Simulation summary

| compound | symmetry | system | method | remark | bulk modulus B_0 [GPa] |
|---|---|---|---|---|---|
| AuFe₄Mo | F-43m | - | EAM (force field) | - | 200 |
| Cu₂BeSiTeSe₃ | Pm | - | PET-OMat-S (machine-learned potential) | - | 56 |
| V₂SrO₄ | Cmcm | constrained to the CaV₂O₄ lattice | PET-OMat-S (machine-learned potential) | doubtful: it relaxed to a cell whose proportions differ from the given one's by over 8% | 194 |
| CaBaPH | P6₃mc | - | optB88-vdW | - | 35 |
| Pd2TeSe6 | P-31m | - | DFT-PBEsol | - | 74 |
| AlVSrS₄ | P4/nbm | - | PET-OMat-S (machine-learned potential) | - | 32 |
| Rh₂YMgSi₂ | P-3m1 | - | DFT-HSE06 | - | 122 |
| Ni₇PtCuRu₃ | Pmmm | - | DFT-PBEsol | - | 258 |
| LuKO₂ | P6₃/mmc | 10 GPa | PBEsol+D3(BJ) | - | 146 |
| PdCo₂Fe₅ | R3m | - | MACE-MPA-0 (machine-learned potential) | - | 179 |
| SrPbPBr | R3m | constrained to the BaSrPBr lattice | DFT-r2SCAN | - | 15 |
| YRh2GaGe | P4/nmm | - | DFT-PBEsol | - | 151 |
| Rh₂MnGe₄ | P4/mmm | - | SevenNet-l3i5 (machine-learned potential) | - | 91 |
| Al₄RuIr₅Ta₂ | I4/mmm | - | MACE-MPA-0 (machine-learned potential) | - | 261 |
| AgCu₇ | Fm-3m | - | DFT-HSE06 | - | 122 |
| Fe3Mo | Pm-3n | on the lattice of CrFe3 | DFT-PBEsol | - | 336 |